Calculated properties

Task: estimate the DFT-PBEsol result for RuPdNi2Ge2 in P4mm.
Answer: phonon-limited resistivity at 300 K 65.7 μΩ cm

Q: What does DFT-PBEsol give for Sr$_{2}$CuZn in No. 38 (on the lattice of Sr2IrZn)?
A: The phonon-limited resistivity at 300 K is 20.1 μΩ cm.